Computed values

At the MS-PBEl level, WNi2 in Cmcm, orthorhombic (-2% (001) biaxial strain) shows a density of states within about 0.2 eV of the Fermi level of 0.739 states/eV per atom.